DFT results

Calculations on Ta₂Cu₂C in R3̄m, #166 with BEEF-vdW yield a volume per atom of 14.0 Å3/atom.